With DFT-PBEsol, we obtain for CaZn₃O₄ (No. 156) (remark: doubtful) an average ε∞ of 4.616 and an orientationally averaged refractive index in the long-wavelength limit of 2.148.